Calculated properties

r2SCAN+rVV10 gives the ligand transfer F* + Hacac → acac* + HF, which hands acac to a top Hf atom (originally bonded to 5 F and 1 O) on amorphous HfO2 with 6.7 F per nm² (1.19 nm² cell) (remark: one patch of a glass that a learned potential made; the product has a lower form; the surface is metastable, as it has a lower form) a bond distance of the new O–Hf bond in the final state of 2.12 Å.